First-principles data

Q: What does r2SCAN+U give for strontium chromium vanadium oxide (Sr2CrVO6) (space group P4/mmm, tetragonal)?
A: The volume is 11.3 Å³/atom.

Task: estimate the r2SCAN result for hafnium zinc antimonide (Hf2ZnSb2) (space group Immm, orthorhombic).
Answer: volume 21.5 Å³/atom

Task: estimate the r2SCAN result for intermetallic Ti9Ni7 (space group Amm2, orthorhombic) (spin polarization neglected).
Answer: mass density 6.29 g/cm³, atomisation energy per atom 4.91 eV atom⁻¹ and total DOS at the Fermi energy 1.129 per eV per atom

Q: What does r2SCAN give for copper nickel chromium sulfide (CuNiCr4S8) (space group F-43m, cubic)?
A: The largest atomic magnetic moment is 2.67 μ_B, the volume magnetization μ_0M is 0.44 T and the magnitude of the spin polarization at the Fermi level is 60 %.

Q: What does r2SCAN+rVV10 give for mercury tin fluoride (HgSnF8) (space group Cmmm, orthorhombic)?
A: The magnetic moment is 0.00 Bohr magnetons per atom.

Task: estimate the PBEsol result for Yb2CCl2 (space group P-3m1, trigonal).
Answer: Hubbard-I promotion energy of an f electron into empty conduction states 6.0 eV

Q: What does r2SCAN give for beryllium thorium nitride (BeThN) (space group Cmcm, orthorhombic)?
A: The E_f is -1.18 eV atom⁻¹.

Q: What does PBE give for cesium palladium arsenide (Cs2PdAs2) (space group Cmcm, orthorhombic)?
A: The E_f is -0.32 eV atom⁻¹.